Calculated properties

compound & space group & system & method & remark & result & experiment \\
\hline
(010)-oriented SrSO3 surface & P2_1/m & 15.7 Å film & MACE-MPA-0 (machine-learned potential) & - & γ_surf 0.52 J m⁻² & - \\
Na2HgO2 & - & (110)-cut slab, about 7 Å thick, with Pb for the outermost Hg & PBE+D3(BJ) & - & conduction band minimum below the vacuum level 2.90 eV & - \\
Zn5S3TeSe & P1 & - & GGA-PBE & doubtful: it includes the strain energy of another functional's geometry & alloy formation enthalpy from the C2 parent compounds Zn5S3Se2 and Zn5S3Te2 3.615 meV atom⁻¹ & - \\
Zn2HgSeTe2 & P3m1 & neutral Zn vacancy defect (next to 3 Se and 1 Te), 24-atom cell & GGA-PBEsol & - & average outward displacement of the defect's nearest neighbors -0.066 Å; maximum atomic displacement in the host lattice 0.226 Å & - \\
(101)-oriented defect stannite ZnGa2S4 surface & - & 4.6 Å film & r²SCAN & doubtful: it includes the strain energy of another functional's geometry & γ_surf 0.62 J m⁻² & - \\
PbBi2Se4 & R-3m & freestanding sheet, 2 layers & HSE06 & - & conduction band minimum below the vacuum level 4.99 eV & - \\
(110)-oriented WMoSi4 surface & Cmme & 5.9 Å film & rSCAN & doubtful: it includes the strain energy of another functional's geometry & γ_surf 2.49 J m⁻² & - \\
ThCr2Si2-type BaPd2As2 & I4/mmm & - & GGA-PBEsol & - & unit-cell edge length a 4.450 Å; unit cell dimension c 10.39 Å & a = 4.486, c = 10.315 Å (high-temperature form, ThCr2Si2 type) \\
YCuZn2 & Fm-3m & - & MACE-MPA-0 (machine-learned potential) & - & average volume per atom 17.7 Å³/atom & - \\
Cr3TaCN3 & P3m1 & B substituting for C, 1 in 4 & r²SCAN & - & ΔE_sub 0.69 eV & - \\
CoPtNi & P3m1 & Al substituting for Pt, 1 in 9 & r²SCAN & - & D(E) averaged from about 0.4 eV below to about 0.4 eV above EF 0.999 states/eV per atom; spin polarisation of the electronic states near the Fermi level -67.51 %; total spin magnetic moment of the cell 26.38 μB; largest local spin magnetic moment μ_spin 2.118 μB & - \\
Co & - & (0001)-cut slab, about 8 Å thick, with Pd for the outermost Co & GGA-PBEsol & - & D(E) averaged from about 0.2 eV below to about 0.2 eV above EF 0.992 states/eV per atom; spin polarisation of the electronic states near the Fermi level -58.01 %; largest local spin magnetic moment μ_spin 1.704 μB & - \\